rev-vdW-DF2//r²SCAN+rVV10 predicts that the reaction F* + MoCl5 → Cl* + MoFCl4 on a-SiO₂ with 4.1 F/nm² (supercell area of 1.45 nm²) (remark: r2SCAN+rVV10 missed its lab check on barriers; one patch of a glass that a learned potential made; the slab has a lower form) has a transition-state energy relative to the adsorbed state of 1.08 eV and a ΔETS (vs. separated reactants) of 0.56 eV. rev-vdW-DF2//r²SCAN+rVV10 gives the reaction BuSH → SH* + C4H9* (BuSH = butanethiol) on Ta(110) (clean surface) (supercell area of 1.23 nm²) (remark: r2SCAN+rVV10 missed its lab check on barriers; a lower path may exist) a transition-state energy relative to the adsorbed state of 0.54 eV and a ΔETS (vs. separated reactants) of -1.23 eV. optB86b-vdW on r²SCAN geometries gives vacancy-mediated migration of tungsten in CoSi₂ [Fm-3m, #225] (Co sublattice, paired with V_Co, rich limits at the elemental references or the onset of spontaneous vacancy formation, other compounds not considered) (remark: the same calculation in r2SCAN missed its lab check; an upper bound; a lower path may be missing; diffusion in real samples may be far faster) a Q with thermal equilibrium vacancies (Co-rich limit) of 3.60 eV and a Q with thermal equilibrium vacancies (Si-rich limit) of 2.26 eV. rev-vdW-DF2 predicts that dissociation of adsorbed COOH into CO₂* and H* on Si-terminated t-MoSi₂(112) (tetragonal) has a TS O···H distance (bond cleavage) of 1.28 Å, an absolute value of the transition-state imaginary frequency, frozen slab of 1226 cm⁻¹, a net QTAIM charge on the adsorbate in the transition state of -1.07 e and a change in forward activation energy on including zero-point energy of -0.15 eV. RPBE//rev-vdW-DF2 predicts that NH₃(ads) → NH₂(ads) + H(ads) on Ir(111) at a F precoverage of 7.8 nm⁻² (A = 1.03 nm²) (remark: not checked against measurements) has a ΔE of reaction with adsorbates at infinite separation of 1.29 eV. transition-state theory on optB88-vdW//r²SCAN+rVV10 predicts that the reaction HfCp(OMe)3 → Hf(C5H5)(OMe)2* + OMe* (HfCp(OMe)3 = (cyclopentadienyl)trimethoxohafnium) at a full inhibitor layer of acetic acid (bound by AcOH → C2H3O2* + ½ H2; 7.6 per nm²), less one molecule per cell, on bare Ru(0001) (1.57 nm² cell, gas at 10 Pa) (remark: not checked against measurements; an unconfirmed saddle; the inhibitors move aside, over an unknown barrier; with estimated vibrations) has a log10 of the first-order rate constant for reaction of the adsorbed species, in s⁻¹, at 250 °C of -10.1. rev-vdW-DF2 gives Si/Ti-terminated Ti₅Si₃(0001) with one Ti atom 3.8 Å below the surface replaced by I a vertical offset of I above the highest atoms of the clean substrate of -3.71 Å, an off-site displacement of I of 0.27 Å, an I–Ti nearest-neighbour distance of 2.58 Å, an I–Si nearest-neighbour distance of 2.68 Å, a net charge on iodine (Bader partitioning) of -0.62 e and a greatest distance moved by a host atom of 0.38 Å. LAK + Boltzmann transport with a constant mean free path gives AuMg₃ [P-3c1, #165] (after r2SCAN structural relaxation) (remark: the same calculation in r2SCAN missed its lab check) a single-band carrier concentration at 295 K from the absolute value of the mean RH of 35.2 ×10²² cm⁻³ and a carrier Hall mobility normalised to a mean free path of 1 nm at 295 K of 0.108 cm² V⁻¹ s⁻¹. r²SCAN+rVV10//rev-vdW-DF2 gives Al(CH₃CH(CH₂)CH₃)3(ad) + TiF₄(ad) → Al(CH₃CH(CH₂)CH₃)3F(ad) + TiF₃(ad) on γ-TiAl(110) (Al-terminated) (remark: the same calculation in rev-vdW-DF2 missed its lab check; a lower path, on which other bonds change too, may exist; a much lower path may exist; the slab's lower magnetic state isn't used; further bonds break past the saddle) a reaction barrier referenced to the separately adsorbed reactants of 2.40 eV. HSE gives wurtzite AlN alloyed with Zn at 2.08% of the metal sites and O at 2.08% of the non-metal sites (no applied stress, one SQS realization with cell contents Al₄₇ZnN₄₇O) a longitudinal sound velocity v33^D of 11.02 km s⁻¹. transition-state theory on optB88-vdW//r²SCAN+rVV10 predicts that the reaction N-H* + Si(nPr)(OMe)3 → N-Si(nPr)(OMe)2* + MeOH (Si(nPr)(OMe)3 = trimethoxy(propyl)silane) on AlN(0001) with 3/4 ML NH₂ and 1/4 ML NH₃ on the top-layer Al atoms (supercell area 1.00 nm², p_gas = 10 Pa) (remark: r2SCAN+rVV10 missed its lab check on sticking probabilities; a higher saddle may lie on the way; the polar slab has an unscreened field) has an Arrhenius activation energy Ea with the adsorbed state as initial state, T = 250 °C of 1.69 eV, a log10 of the first-order rate constant for reaction of the adsorbed species, in s⁻¹, at 250 °C of -6.7, a decadic logarithm of the reverse reaction rate constant, k in s⁻¹, at 250 °C of 6.5 and a log10 of the reaction probability at 250 °C of -16.3. PBEsol + Landauer transport predicts that Mo at the symmetric Σ9 (221)[1-10] tilt GB in Cu (fcc) (taking the place of copper atoms, 2.61 solute atoms per square nanometre) (remark: the same calculation in r2SCAN missed its lab check on pure metals' clean boundaries; what a magnetic solute adds depends strongly on the functional; the functionals differ on the solute's moment; may not be converged; its magnetic state is unsure) has a RA_↑ of 2.01 fΩ m² and a spin-down resistance-area product of 2.01 fΩ m². rev-vdW-DF2//r²SCAN+rVV10 gives the reaction SiMe3(NMe2) → C5H14NSi* + H* (by C-H scission; SiMe3(NMe2) = (dimethylamino)trimethylsilane) on clean TiC (100) facet (supercell area of 1.21 nm²) (remark: not checked against measurements) an E(adsorbed products) − E(separated reactants) of 0.01 eV. HSE06 on r²SCAN geometries gives an H atom (of a hydroxyl; nearest O at 1.009 and 1.62 Å; its O has Ga at 1.98 Å (which has 3 O), In at 2.28 Å (5 O), In at 2.30 Å (6 O)) at interstitial H (charge -1; as a hydroxyl; nearest metals Ga at 2.4 Å, In at 2.7 Å, In at 2.8 Å, In at 2.8 Å and In at 3.2 Å) in indium gallium oxide (amorphous, 2 In per 1 Ga) (remark: such values missed their lab check, which had only other elements; a learned potential made the glass; it may ionize in a larger cell; metals trap two of the electrons, and in HSE06 such forms are almost never as stable as charge +1) a NQCC C_Q for ²H of 0.176 MHz and an EFG asymmetry parameter η of 0.07. rev-vdW-DF2 on r²SCAN+rVV10 geometries gives the reaction Si-N + NH3 → Si-NH2 + H-N of one molecule with one Si-N bond in a-SiCN:H with 39 at.% H (modeled as Si₃₆N₂₂C₂₈H₅₄) (lowest among the bonds of this kind examined) (remark: the same calculation in r2SCAN+rVV10 missed its lab check on reaction energies; the glass is a bond-switching model) a net reaction energy E_rxn (reference: molecule in vacuum and empty glass matrix, negative values favorable) of -0.92 eV. r²SCAN+rVV10 gives the reaction O-H* + Hf(NMe2)4 → O-Hf(NMe2)3* + HNMe2 (Hf(NMe2)4 = tetrakis(dimethylamido)hafnium) at a full inhibitor layer of butylamine (bound by BuNH2 + OH* → C4H10N* + H2O; 4.2 per nm²) on amorphous HfO₂ film surface with an areal OH density of 6.7/nm² (supercell area of 1.19 nm²) (remark: a surface atom is drawn up, over an unknown barrier; an unconfirmed saddle; one patch of a glass that a learned potential made) a Bader charge of the reacting O atom at the transition state of -1.33 e, a Bader charge of the reacting H atom at the transition state of 0.54 e, a Bader charge of the reacting Hf atom at the transition state of 2.46 e and a Bader charge of the reacting N atom at the transition state of -1.26 e.